Calculated properties

- Ge3AsTe6 (P2_1/m, #11): r²SCAN+rVV10 mass per unit volume 6.08 g/cm3, decomposition energy ΔEd (compound minus competing phases) 81 meV atom⁻¹, cohesive energy per atom 2.99 eV per atom, DOS at the Fermi level 0.29 per eV per atom
- K6HgCl8 (Fm-3m): r²SCAN+rVV10 mass per unit volume 2.53 g/cm3, decomposition energy ΔEd (compound minus competing phases) 19 meV atom⁻¹, cohesive energy per atom 3.11 eV per atom
- Gd3Pd2Tl3 (P-62m, #189): r2SCAN mass per unit volume 11.07 g/cm3, decomposition energy ΔEd (compound minus competing phases) 6 meV atom⁻¹, cohesive energy per atom 3.95 eV per atom, DOS at the Fermi level 0.56 per eV per atom
- Cu2SnTeSe2 (Imm2, #44): r2SCAN mass per unit volume 5.89 g/cm3, decomposition energy ΔEd (compound minus competing phases) 27 meV atom⁻¹, cohesive energy per atom 3.34 eV per atom
- V11Cr4 (P4_2/mnm, #136): r2SCAN mass per unit volume 6.58 g/cm3, decomposition energy ΔEd (compound minus competing phases) 86 meV atom⁻¹, cohesive energy per atom 4.27 eV per atom, DOS at the Fermi level 0.95 per eV per atom
- CsCr3O8 (Pnma): r²SCAN+U mass per unit volume 3.73 g/cm3, decomposition energy ΔEd (compound minus competing phases) 6 meV atom⁻¹
- lanthanum calcium borate (CaLa2B10O19) (C2, #5): r2SCAN mass per unit volume 3.66 g/cm3, decomposition energy ΔEd (compound minus competing phases) -12 meV atom⁻¹, cohesive energy per atom 6.86 eV per atom; vs measured: density = 3.665 g/cm³ (single crystal)
- TmCuSe2 (P3m1): r²SCAN+rVV10 mass per unit volume 7.34 g/cm3, decomposition energy ΔEd (compound minus competing phases) 8 meV atom⁻¹; vs measured: TmCuSe2 (trigonal, P-3): density = 7.04 g/cm³ (direct density measurement)
- zinc-blende CdTe (F-43m): r²SCAN+rVV10 mass per unit volume 5.76 g/cm3, cohesive energy per atom 2.43 eV per atom; vs measured: density = 5.87 g/cm³ (cubic, 300 K), cohesive energy = 99 kcal/mol (ZnS type, atomization enthalpy at 298 K, thermochemical cycle)
- Pr2Mn4Co13 (R3m, #160), spin-paired calculation: r2SCAN mass per unit volume 9.03 g/cm3, DOS at the Fermi level 1.61 per eV per atom
- Cs2Ag2SnTe4 (C222, #21): r²SCAN+rVV10 mass per unit volume 5.48 g/cm3, decomposition energy ΔEd (compound minus competing phases) 46 meV atom⁻¹, cohesive energy per atom 2.97 eV per atom
- Ba4SnS5 (R-3m, #166): r²SCAN+rVV10 mass per unit volume 4.44 g/cm3, decomposition energy ΔEd (compound minus competing phases) 66 meV atom⁻¹, cohesive energy per atom 4.79 eV per atom
- GdFeNi4 (Cmmm, #65): r2SCAN mass per unit volume 9.02 g/cm3, decomposition energy ΔEd (compound minus competing phases) -17 meV atom⁻¹, cohesive energy per atom 4.82 eV per atom, DOS at the Fermi level 0.49 per eV per atom
- AgCuZnSiTe4 (I-4, #82): r²SCAN+rVV10 mass per unit volume 5.80 g/cm3, decomposition energy ΔEd (compound minus competing phases) 2 meV atom⁻¹, cohesive energy per atom 3.16 eV per atom
- Y2SiTe (R-3m, #166): r²SCAN+rVV10 mass per unit volume 5.07 g/cm3, decomposition energy ΔEd (compound minus competing phases) 15 meV atom⁻¹, cohesive energy per atom 5.31 eV per atom, DOS at the Fermi level 0.12 per eV per atom
- SnGeTe3 (P-31m, #162): r²SCAN+rVV10 mass per unit volume 5.97 g/cm3, decomposition energy ΔEd (compound minus competing phases) -17 meV atom⁻¹, cohesive energy per atom 3.14 eV per atom, DOS at the Fermi level 0.44 per eV per atom
- Dy2Ni2Cu (Immm, #71): r2SCAN mass per unit volume 9.65 g/cm3, decomposition energy ΔEd (compound minus competing phases) -6 meV atom⁻¹, DOS at the Fermi level 0.54 per eV per atom
- MnPd4Al3 (R-3m, #166): r2SCAN mass per unit volume 8.10 g/cm3, decomposition energy ΔEd (compound minus competing phases) 20 meV atom⁻¹, cohesive energy per atom 4.61 eV per atom, DOS at the Fermi level 0.32 per eV per atom
- Cu16Cd7FeO32 (I-4, #82): r²SCAN+U mass per unit volume 6.70 g/cm3, decomposition energy ΔEd (compound minus competing phases) 23 meV atom⁻¹, DOS at the Fermi level 0.11 per eV per atom
- GeSb2O6 (Pnma, #62), spin-paired calculation: r2SCAN mass per unit volume 5.86 g/cm3, cohesive energy per atom 4.27 eV per atom
- Ca2Co3O8 (C2/m), no spin: r2SCAN mass per unit volume 4.48 g/cm3, cohesive energy per atom 4.95 eV per atom, DOS at the Fermi level 0.879 per eV per atom
- BiSbS3 (Pnma, #62): r²SCAN+rVV10 mass per unit volume 5.71 g/cm3, decomposition energy ΔEd (compound minus competing phases) 1 meV atom⁻¹, cohesive energy per atom 3.28 eV per atom
- CsNaSe (P4/nmm): r²SCAN+rVV10 mass per unit volume 3.96 g/cm3, decomposition energy ΔEd (compound minus competing phases) -53 meV atom⁻¹, cohesive energy per atom 2.88 eV per atom
- HfAg (P4/nmm): r2SCAN mass per unit volume 12.36 g/cm3, decomposition energy ΔEd (compound minus competing phases) -32 meV atom⁻¹, cohesive energy per atom 4.76 eV per atom, DOS at the Fermi level 0.53 per eV per atom
- MgZr30Sn18Si5 (R-3m): r2SCAN mass per unit volume 7.25 g/cm3, decomposition energy ΔEd (compound minus competing phases) 8 meV atom⁻¹, cohesive energy per atom 5.44 eV per atom, DOS at the Fermi level 0.52 per eV per atom
- Fe13Si3 (Pm-3m, #221): r2SCAN mass per unit volume 7.43 g/cm3, decomposition energy ΔEd (compound minus competing phases) 17 meV atom⁻¹, cohesive energy per atom 4.82 eV per atom, DOS at the Fermi level 0.72 per eV per atom
- ordered Hg0.5Zn0.5Se (R3m, #160): r²SCAN+rVV10 mass per unit volume 6.89 g/cm3, decomposition energy ΔEd (compound minus competing phases) 43 meV atom⁻¹, cohesive energy per atom 2.46 eV per atom
- Th2AlC2 (I4/mmm): r²SCAN+rVV10 mass per unit volume 9.24 g/cm3, decomposition energy ΔEd (compound minus competing phases) -18 meV atom⁻¹, cohesive energy per atom 6.85 eV per atom, DOS at the Fermi level 0.34 per eV per atom
- lanthanum nickel dicarbide (LaNiC2) (Amm2, #38): r2SCAN mass per unit volume 6.61 g/cm3, decomposition energy ΔEd (compound minus competing phases) -33 meV atom⁻¹, cohesive energy per atom 6.30 eV per atom, DOS at the Fermi level 0.51 per eV per atom
- Tm3ZnN (Pnma): r2SCAN mass per unit volume 9.83 g/cm3, decomposition energy ΔEd (compound minus competing phases) -20 meV atom⁻¹, DOS at the Fermi level 0.10 per eV per atom
- Pt2Mo-type MoNi2 (Immm): r²SCAN+rVV10 mass per unit volume 9.91 g/cm3, decomposition energy ΔEd (compound minus competing phases) 7 meV atom⁻¹, cohesive energy per atom 5.32 eV per atom, DOS at the Fermi level 0.68 per eV per atom
- La3GaSeBr2 (P4/mmm, #123): r²SCAN+rVV10 mass per unit volume 5.31 g/cm3, cohesive energy per atom 4.73 eV per atom, DOS at the Fermi level 0.167 per eV per atom